Computed values

SiO2 on strained Si0.75Ge0.25(110), lattice-matched in-plane to Si, Si dangling bond (backed by three Si, a centre of the Pb family) near the interface, 0.9 Å into the Si0.75Ge0.25 from interface 1, total charge 0, reaction: Si• + NH3 → Si-NH2 + H | HSE06 (remark: one path at one site in one model; the bonds that change differ from those named; the released atom ends up bonded, not free; the products have a lower arrangement; not checked against measurements) | energy of the reaction-path end point relative to the neutral dangling bond and NH3 at infinite separation: 0.79 eV
monoclinic Ga2O3, complex of a Hf atom occupying a Ga lattice site and a Zn atom occupying a Ga lattice site, charge +1, spin 1/2, on the Ga site with 4 O at a mean 1.84 Å and the Ga site with 6 O at a mean 2.00 Å, about C1 symmetry, nucleus: O with 3 Ga at 1.87 to 2.03 Å, 2.38 Å from the atom with the most spin | PBEsol on HSE06 geometries | Fermi contact hyperfine coupling a_iso of ¹⁷O: -35.8 MHz | anisotropic ¹⁷O hyperfine coupling constant b (A∥ = a + 2b): -42.8 MHz | ¹⁷O nuclear quadrupole coupling e²Qq/h: 0.86 MHz | N↑ − N↓ in the atom's Voronoi cell: 0.270 electrons
clean (001) face of HfO2 in the monoclinic phase, O atom (bonded to H and C, and to Hf of the surface; donating an H bond to O) of intact adsorbed HCOOH, coverage 0.95 per nm² | HSE06 ΔSCF on r2SCAN+rVV10 geometries (remark: its lab check passed, but had no case like this; the surface is metastable, as it has a lower form; at best metastable, as a reacted form is lower; a bond of the surface opens) | O 1s core-level binding energy (CLBE, from the surface's pre-adsorption vacuum level, aligned to one measured peak): 538.91 eV | O 1s BE shift from the substrate signal: 2.87 eV
heavily antimony-doped GaN (P63mc, 2.78% of the nitrogen replaced, 1.2×10²¹ dopant atoms/cm³), periodic array of neutral dopants, at the undoped r2SCAN lattice, site symmetry 3m | r2SCAN (remark: not checked against measurements) | average Sb nearest-neighbor distance: 2.351 Å | shortest bond length around Sb: 2.345 Å | longest bond distance from Sb to its first coordination shell: 2.369 Å | displacement of the Sb atom from its ideal lattice site: 0.09 Å | average bond length of the replaced host atom before doping: 1.948 Å
hexagonal La2O3 (No. 164), C atom occupying an O lattice site, net spin 0 μB at charge +4 and 1 μB at charge +3, in a metastable form at charge +3 | DD-r2SCAN (remark: it has rearranged away from the named sites; one charge is never the lowest (negative U); the host also self-traps holes; such values missed their lab check) | FWHM at 0 K of the luminescence from hole capture by a centre of charge +3: 0.59 eV
diamond cubic Si (No. 227), complex of a substitutional Sb impurity and a substitutional Te impurity, net spin 0 μB at charge +3 and 1 μB at charge +2 | HISS (remark: the pair isn't bound at some charges; such values missed their lab check) | emission bandwidth at 0 K for electron capture by a center of charge +3: 0.13 eV
4H-SiC, complex of a Cl atom occupying a C lattice site and antisite Si on the C sublattice, 4H polytype, charge +2, spin 1/2, on the hexagonal site of C and the quasi-cubic site of C, about Cs symmetry, nucleus: Si with 4 C at 1.88 to 1.89 Å and 1 Si at 2.64 Å, 2.64 Å from the atom with the most spin, mean of 2 alike | r2SCAN on HSE06 geometries | N↑ − N↓ in the atom's Voronoi cell: 0.044 electrons
Ru/Si-terminated CsCl-type RuSi(110) with one Ru atom replaced by H at a depth of 0.2 Å, H sits at the side of the vacancy, whose formation is included | r2SCAN+rVV10 on rescaled rev-vdW-DF2 geometries (remark: the same calculation in rev-vdW-DF2 missed its lab check on pure metals) | substitution energy E_sub, H on Ru site, μ_H = ½ μ(H2, gas), μ_Ru = μ(bulk Ru): 1.33 eV | energy change on moving the impurity to this site from an equivalent site 4.2 Å below the surface: -1.68 eV
Pca2₁ Hf0.75Zr0.25O2 with 6.25% Ge on the cation sites, stress-free, one quasi-random Hf23Zr7Ge2O64 cell | r2SCAN+rVV10 | mean Bader charge on Ge atoms: 2.52 e | mean Bader charge on Hf atoms: 2.73 e | mean Bader charge on Zr atoms: 2.69 e | mean Bader charge on O atoms: -1.35 e
adlayer of Al(CH3) on Al-terminated D023-ZrAl3(110), 1.47 nm² cell | optB88-vdW//rev-vdW-DF2 (remark: not checked against measurements) | mean formation energy per adsorbate at 0.7 per nm², against Al(s), CH4(g) and H2(g): 0.10 eV | mean formation energy per adsorbate at 4.1 per nm², against Al(s), CH4(g) and H2(g): 0.01 eV | mean formation energy per adsorbate at 5.4 per nm², against Al(s), CH4(g) and H2(g): 0.01 eV | mean formation energy per adsorbate at 8.2 per nm², against Al(s), CH4(g) and H2(g): 0.11 eV | mean formation energy per adsorbate at 9.5 per nm², against Al(s), CH4(g) and H2(g): 0.25 eV | mean formation energy per adsorbate at 10.2 per nm², against Al(s), CH4(g) and H2(g): 0.33 eV
gas-phase ion-pair formation e⁻ + InF3(NHMe2) → InF2(NHMe2)⁺ + F⁻ + e⁻ | CCSD(T)//ωB97X-D3(BJ) (remark: not checked against measurements) | Eth (thermochemical, 0 K): 8.79 eV
Q³ α-cristobalite SiO2(101) surface (4.9 SiOH nm⁻²), loss peak (mostly the O-H stretch of weakly hydrogen-bonded OH bonded to Si) in the infrared difference spectrum (after less before, reacting groups only, field normal to the surface, 20 cm-1 line width) of the step O-MoCl4* + N2H4 → O-MoCl3(NHNH2)* + HCl (earlier: MoCl5 binds at O-H and loses Cl as HCl), 1.6 nm² cell | r2SCAN+rVV10 (remark: such values missed their lab check in r2SCAN+rVV10; the product may have lower forms) | harmonic normal-mode frequency: 3677 1/cm